DFT results

1. gas-phase dissociation SnH2(py) → SnH2 + pyridine, py: pyridine: CCSD(T)//ωB97X-D3(BJ) (remark: not checked against measurements) bond dissociation energy at 0 K 0.96 eV
2. vapor-phase InCl(NH₂) splitting into neutral InCl and NH₂ fragments: ωB97M-V//ωB97X-D3(BJ) (remark: not checked against measurements) bond dissociation energy at 0 K 0.93 eV